At the DFT-r2SCAN level, ordered WGe₀.₂₅Si₁.₇₅ (Amm2) (at 4 GPa) shows a volume of 13.4 Å³/atom.
According to DFT-PBE, Sr₂Ca₂Sb₂O (Imm2) (remark: without LO-TO splitting) has a highest zone-center phonon frequency of 345 cm-1.
According to PET-OMat-S (machine-learned potential), Ga₂AlP₂As (P3m1) has a volume of 21.8 Å³/atom.
At the DFT-PBEsol level, TaAl (P4/mmm) (+1% uniaxial strain along [001]) shows a calculated band gap of 0.00 eV. As measured, unstrained TaAl (phase not stated) has a band gap of 0 eV (metallic, no gap).
According to DFT (LDA), InScZnO₄ (R3m) (at 4 GPa) has a volume of 12.0 Å³/atom.
At the DFT-PBEsol level, In2O3 (Pnma) (remark: doubtful: it includes the strain energy of another functional's geometry) shows a formation energy of -1.46 eV/atom. Measurements on In2O3 (Ia-3) find a formation enthalpy of -907.1 kJ/mol (298 K).
According to DFT (LDA), MnRhIn₂ (Fm3̄m) (at 3 GPa) has a net magnetic moment of 0.86 μB/atom.
According to optB88-vdW, BiSbO₂Te₂ (Cmmm) (at 3 GPa) has a calculated band gap of 0.00 eV.
At the PBE+D3(BJ) level, Sb₄As₃I₃ (C2/m) (+2% biaxial strain in the (001) plane) shows a density of states within about 0.2 eV of the Fermi level of 0.436 states/eV per atom, an energy relative to the unstrained cell of 3.828 meV/atom and a mean in-plane stress, positive in tension of 1.076 GPa.
At the DFT-PBE level, YSc2InN4 (I-4m2) (+2% biaxial strain in the (001) plane) shows a lattice constant a of 4.773 Å, a lattice constant c of 9.213 Å, a density of 5.534 g/cm³, a mean distance to the nearest neighbour of 2.257 Å, a shortest distance from Y to its first shell of neighbours of 2.384 Å and a longest distance from Y to its first shell of neighbours of 2.388 Å.
According to DFT-r2SCAN, SrSn₂ (P6/mmm) (on the lattice of SrGa2) has a calculated band gap of 0.00 eV.
At the DFT-PBE level, CsSrClI2 (P4/mmm) (remark: doubtful) shows a hole mass (harmonic mean over directions) of 1.264 m_e.